Calculated properties

[r²SCAN+rVV10] a Mo vacancy near the interface of amorphous SiO2 on monolayer MoS2, 3.1 Å into the monolayer MoS2 from interface 1, at a site bonded to 6 S (remark: one site in one model; includes a wider rearrangement of the stack; the carrier is trapped on other atoms nearby; not converged with the cell's size; a broken-symmetry spin state; the same calculation in HSE06 missed its lab check): disproportionation energy U_eff for 2 D^q → D^(q+1) + D^(q−1), q = -2 = 0.76 eV
[HISS] O vacancy near the interface of amorphous Al2O3 on single-layer WSe2, interface 2, depth 4.9 Å into a-Al2O3, 3 aluminum neighbors (remark: one site in one model; not converged with the cell's size; a lower structure may be missing; the same calculation in HSE06 missed its lab check): disproportionation energy U_eff for 2 D^q → D^(q+1) + D^(q−1), q = +1 = -1.41 eV
[HSE06] phosphorus occupying an indium lattice site near the interface of Al2O3 on In-terminated InP(001), at 0.9 Å into InP off interface 1, the cation-terminated InP (001) upper face bordering Al2O3, with bonds to 2 O and 2 P (remark: one site in one model; includes a wider rearrangement of the stack; not converged with the cell's size; this method missed its lab check): disproportionation energy U_eff for 2 D^q → D^(q+1) + D^(q−1), q = -1 = 0.17 eV
[r2SCAN] O interstitial in amorphous InGaZnO4 (cooling rate 270 K/ps), site adopting a peroxide structure at charge 0, where one O sits 1.98 and 2.12 Å from two Ga and the other 2.09 and 2.22 Å from two In (remark: a learned potential made the glass; not checked against measurements, and a related check on crystals missed; a single hole may be bound too weakly; one site in one model; includes a lasting rearrangement of the glass; a lower form of another sort isn't counted; the holes would rather be in the valence band): effective U of the defect = -0.67 eV
[HISS] single Si vacancy in the near-interface region of Si3N4 on (001)-oriented Si, 1.2 Å into the Si from interface 1, at a site bonded to 2 N + 2 Si (remark: one site in one model; the defect moves or rebonds away from this site; includes a wider rearrangement of the stack; its rebonding leaves an atom further out short of a bond; the same calculation in HSE06 missed its lab check): disproportionation energy U_eff for 2 D^q → D^(q+1) + D^(q−1), q = -1 = 0.74 eV
[r2SCAN] Al_Si substitutional defect near the SiO2/Al0.25Ga0.75N interface, polar-face model, 5.7 Å into amorphous SiO2 from interface 2 (N face, (000-1), of Al0.25Ga0.75N), site bonded to 4 O (remark: one site in one model; includes a wider rearrangement of the stack; involves a charge at which the stack's own anions bond to each other; not converged with the cell's size; the same calculation in HSE06 missed its lab check): disproportionation energy U_eff for 2 D^q → D^(q+1) + D^(q−1), q = +1 = -0.69 eV
[TASK] Al vacancy near the interface of a Si3N4 layer on the polar faces of Al0.25Ga0.75N, interface 2: N-polar Al0.25Ga0.75N(000-1) against Si3N4, site 3.9 Å into Al0.25Ga0.75N with 4 N neighbours (remark: one site in one model; the same calculation in HSE06 missed its lab check): disproportionation energy U_eff for 2 D^q → D^(q+1) + D^(q−1), q = 0 = 0.49 eV
[HSE06] near-interface arsenic vacancy in the Al2O3/In-terminated InAs(001) stack, 2.0 Å deep in InAs, measured from interface 1 (upper cation-terminated (001) face of InAs against Al2O3), 4 In neighbours (remark: one site in one model; a nearby site is lower; a lower state of another sort isn't counted; includes a wider rearrangement of the stack; the defect moves or rebonds away from this site; not converged with the cell's size; a charge may be bound only by the small cell; this method missed its lab check): disproportionation energy U_eff for 2 D^q → D^(q+1) + D^(q−1), q = +1 = 1.08 eV, disproportionation energy U_eff for 2 D^q → D^(q+1) + D^(q−1), q = 0 = -0.08 eV
[TASK] missing N atom near the interface of an Al2SiO5 film on GaN(0001), 0.8 Å into the GaN from interface 2 (N-face (000-1) GaN against Al2SiO5), site bonded to 3 Ga + 1 Si (remark: one site in one model; includes a wider rearrangement of the stack; the same calculation in HSE06 missed its lab check): disproportionation energy U_eff for 2 D^q → D^(q+1) + D^(q−1), q = +2 = -0.13 eV, disproportionation energy U_eff for 2 D^q → D^(q+1) + D^(q−1), q = +1 = 2.89 eV, disproportionation energy U_eff for 2 D^q → D^(q+1) + D^(q−1), q = 0 = 0.00 eV, disproportionation energy U_eff for 2 D^q → D^(q+1) + D^(q−1), q = -1 = 0.82 eV
[HISS] near-interface H interstitial in Si2N2O/Si(001), 2.7 Å into the Si from interface 1, bonded to 1 N at charge +1, bonded to 1 Si at charge -1 (remark: one site in one model; its depth differs with its charge; the same calculation in HSE06 missed its lab check): disproportionation energy U_eff for 2 D^q → D^(q+1) + D^(q−1), q = 0 = -0.52 eV
[TASK] interstitial H near the interface of amorphous Al2O3 on SnO(001), 5.3 Å into the SnO from interface 2, bonded to 1 O at charge +1, bonded to 2 Sn at charge -1 (remark: one site in one model; the same calculation in HSE06 missed its lab check): disproportionation energy U_eff for 2 D^q → D^(q+1) + D^(q−1), q = 0 = -0.80 eV
[HSE06+D3(BJ)] O vacancy near the interface of amorphous HfO2 on single-layer WS2, interface 2, depth 6.1 Å into a-HfO2, 3 hafnium neighbors (remark: one site in one model; a nearby site is lower; a lower state of another sort isn't counted; not converged with the cell's size; a lower structure may be missing; this method missed its lab check): disproportionation energy U_eff for 2 D^q → D^(q+1) + D^(q−1), q = +1 = -0.58 eV